Computed values

HSE06 gives Na₂Al₂Si₂Te₂Se₅S (P1, no. 1) a computed band gap of 2.6 eV.

r2SCAN predicts that a (0001) slab of ScTi₃N₂ (P6₃/mmc, no. 194) has a surface energy of 2.3 J/m².

r²SCAN+rVV10 gives TlBaMg₂VO₄(PO₄)₂ (P-3, no. 147) a shear modulus of 38 GPa and a Young's modulus of 96 GPa.

r2SCAN predicts that LaYPd₆ (P4/mmm, no. 123) has a volume of 18 Å³ per atom.

r2SCAN gives a (100) slab of Ti₄CN₃ (Pm-3m, no. 221) an adsorption energy of F by r2SCAN of -1.74 eV.

r2SCAN predicts that Li₃Ge (Fm-3m, no. 225) has a computed band gap of 0.0 eV.

r2SCAN gives Ba4Ni2Ir3In (P2/m) a mean surface energy of the equilibrium shape of 0.40 J/m², a share of the equilibrium shape on its main form of face of 58 %, a flatness of the equilibrium shape of 3.1, an elongation of the equilibrium shape of 1.02, a sphericity of the equilibrium shape of 0.74 and a formation energy of a 5 nm particle of -0.077 eV per atom.

r2SCAN gives Y₇Ga₁₆Pb (P6/mmm, no. 191) a magnetic moment of 0.0 μB per atom.

r2SCAN gives the (110) surface of La3AlBr3 (I4132) an adsorption energy of whole H2 in r2SCAN of -0.22 eV.

r2SCAN gives NiGeAs (Pmn21) a computed band gap of 0.0 eV.

r2SCAN predicts that NaSn₂I₃Br₂ (Cmcm, no. 63) has a volume of 41 Å³ per atom.

PBEsol gives a (105) slab of LuTi₂N₂ (Immm, no. 71) a work function of 3.0 eV.